| Formula | System | Theory | Si-Br internuclear distance for the bond formed in going from reactants to products [Å] | Mayer bond order of the Si–Br bond formed in the reaction |
|---|---|---|---|---|
| the reactant complex of the gas-phase ligand exchange MoBr4 + SiH3N(CH3)2 → Mo(N(CH3)2)Br3 + SiH3Br | triplet | ωB97X-D3(BJ) | 3.31 | 0.05 |
| encounter complex in the gas-phase silyl-transfer reaction between ScBr3 and Si2Cl6 yielding Sc(SiCl3)Br2 and SiBrCl3 | singlet | ωB97X-D3(BJ) | 3.75 | 0.03 |